First-principles data

With LDA, we obtain for Li4NI (P4/nmm) a lowest optical phonon at the zone centre (negative if imaginary) of -246.5 cm⁻¹.
Calculations on Sn3MgN4 (#221) with GGA-PBEsol yield a lowest optical phonon at the zone centre (negative if imaginary) of 106.7 cm⁻¹.
With SevenNet-0 (machine-learned potential), we obtain for TaScCa2O6 (#123) a lowest optical phonon at the zone centre (negative if imaginary) of -141.3 cm⁻¹.
With GGA-PBEsol, we obtain for CrCo2CuN (P4/mmm) a lowest optical phonon at the zone centre (negative if imaginary) of 114.8 cm⁻¹.
With rVV10, we obtain for C8H32N4O16P4 (#82) (at 4 GPa) a lowest optical phonon at the zone centre (negative if imaginary) of 62.46 cm⁻¹.
Calculations on Cr2Ta3 (#139) with SevenNet-l3i5 (machine-learned potential) yield a lowest optical phonon at the zone centre (negative if imaginary) of 60.24 cm⁻¹.
Calculations on Pb2Co (#12) with PET-OMat-S (machine-learned potential) yield a lowest optical phonon at the zone centre (negative if imaginary) of 46.15 cm⁻¹.
Calculations on Pb2PtLaSi (#107) with HSE yield a lowest optical phonon at the zone centre (negative if imaginary) of 48.78 cm⁻¹.